Simulation summary

Cs2RbSn3Br9 [P-3m1, no. 164]; LDA (remark: doubtful: it includes the strain energy of another functional's geometry); energy of mixing from CsSnBr3 and RbSnBr3 in the Pm-3m structure: -0.165 meV/atom